Within DFT-HSE06, lithium carbide in Immm is found to have a calculated bandgap energy of 4.72 eV.
AcReN3 in Pm-3m was studied in linear response in PBEsol, where its electron-phonon coupling constant λ equals 0.58.
Within HSE06+D3, InSeCl in R3m is found to have a volume of 25.6 A^3/atom.
Within r²SCAN+rVV10 with independent particles and G0W0's gap, where absorption reaches 1 per μm, germanium telluride in Pnma (remark: by direct transitions alone, 0.65 eV above the indirect gap) is found to have a photon energy at which the absorption coefficient reaches 1 μm⁻¹ of 1.32 eV.
Within DFT-r2SCAN, Sr2Be2AsP3 in Imm2 is found to have a ΔEf of -0.84 eV per atom.
Within DFT-r2SCAN, intermetallic ThMn₂Fe₃ in P6mm is found to have an RMS Fermi velocity vF,rms of 1.69 10⁵ m/s and a majority-spin plasma frequency squared minus minority-spin plasma frequency squared of 0.0 eV².
Within rev-vdW-DF2, ordered CuI₀.₅Br₀.₅ in P4̄m2 is found to have a volume of 25.1 A^3/atom.
Within r²SCAN+rVV10, intermetallic YCr₂Ga in Fm3̄m is found to have a volume of 18.0 A^3/atom.